## monoclinic Ga<sub>2</sub>Se<sub>5</sub> (space group C2/m, No. 12)
PET-MAD-S 1.6+D3(BJ) (machine-learned potential) results
remark: without LO-TO splitting
highest zone-center phonon frequency: 310 cm-1